First-principles data

Task: estimate the HSE result for interstitial-type H defect near the boundary of non-crystalline SiO2 on non-crystalline InGaZnO4 (host a-SiO2, depth from interface 1: 5.7 Å, bonded neighbors: 1 O at q = +1, 1 Si at q = -1) (remark: one site in one model; a metastable level; includes a wider rearrangement of the stack; its depth differs with its charge; this method missed its lab check).
Answer: transition level above valence band of amorphous InGaZnO4 (0/-1) 2.26 eV, transition level below conduction band of amorphous InGaZnO4 (0/-1) 0.36 eV, transition level above valence band of amorphous SiO2 (0/-1) 3.02 eV and transition level below conduction band of amorphous SiO2 (0/-1) 4.45 eV